Simulation summary

* ordered Zr₀.₂₅Ti₀.₇₅Te₂ in R3̄m, No. 166: LDA theoretical E_gap 0.00 eV